First-principles data

At the r2SCAN level, Zr5In4Ga (space group P4/mmm) shows an imaginary part of the interband dielectric function at 3 eV of 16 and an imaginary part of the interband dielectric function at 5 eV of 13.
At the r2SCAN level, La₂PtCu (space group Amm2) shows a width of the hyperbolic frequency range of 0.00 eV and a mean interband ε″ (800–2500 nm) of 32.